First-principles data

Crystal & System & Functional & Remark & Initial-state O 1s core-level shift (CLS) from the mean O binding energy in the defect-free film [eV] & Defect-induced initial-state shift in the O 1s binding energy of the same atom [eV] \\
\hline
amorphous InGaZnO4 & O atom (bonded to 1 In and 2 Ga; 3.55 Å from the defect) at interstitial H (charge -1; as H on metal; nearest metals Zn at 1.6 Å, Zn at 1.7 Å, Ga at 2.5 Å, Ga at 2.8 Å and In at 3.5 Å) & r²SCAN & not checked against measurements; a learned potential made the glass; usually not the lowest form at this charge; includes a lasting rearrangement of the glass; without the cell's charged background, about 0.2 eV higher per unit of positive charge; with the core hole its sign may differ & 0.76 & 0.12 \\